At the r²SCAN+D3(BJ) level, a two-dimensional structure of LuOBr [No. 166] (2 monolayers) shows an electron effective mass of 0.88 m_e.
At the r²SCAN level, a neutral missing O atom (Va_O) (next to 1 Hf and 2 Ti) in VTiHf2O8 [No. 47] (36 atoms per supercell, pure elements as reference) (remark: doubtful) shows a formation energy of 4.50 eV.
At the r²SCAN level, SnZnNb4C2 (11-20) [No. 187] (thickness t = 6.3 Å) shows a surface energy of 2.16 J/m2.
At the r²SCAN level, Zn substituting for Ta in rock-salt TaC [Fm-3m] (1 in 27) shows a density of states within about 0.4 eV of the Fermi level of 0.278 states/eV per atom.
At the PBEsol level, Ni2PtRhGe2 [No. 99] shows an elastic constant C33 of 346.5 GPa, an elastic constant C44 of 54.47 GPa and a Poisson's ratio (Hill average) of 0.374.
According to PBEsol, HfCu2Se2Te (110) [No. 12] (thickness t = 7.7 Å) has a surface energy of 0.58 J/m2.
At the PBEsol level, substitutional W (W_Co) in fcc Co (1 in every 27 substituted) shows a substitution energy of 0.46 eV.
At the HSE06 level, PdTa [No. 129] shows a density of states within about 0.4 eV of the Fermi level of 0.397 states/eV per atom.
At the r²SCAN+D3(BJ) level, I substituting for Se in kesterite Cu2ZnSnSe4 [I-4] (1 in 20) (remark: doubtful) shows a net spin moment of the cell of 0.250 μB and a largest spin moment on one atom of 0.042 μB.
According to HISS, a Cr substitutional on Mn (Cr_Mn) in Al5Mn2 [No. 166] (1 in every 8 substituted) has a density of states within about 0.4 eV of the Fermi level of 0.265 states/eV per atom.
At the HSE06 level, NbTaSc2Ge2 (001) [No. 115] (thickness t = 7.4 Å) (remark: doubtful: it includes the strain energy of another functional's geometry) shows a surface energy of 1.14 J/m2.
At the HISS level, B2O3-II (010) (thickness t = 6.9 Å) shows an ionization potential of 9.97 eV.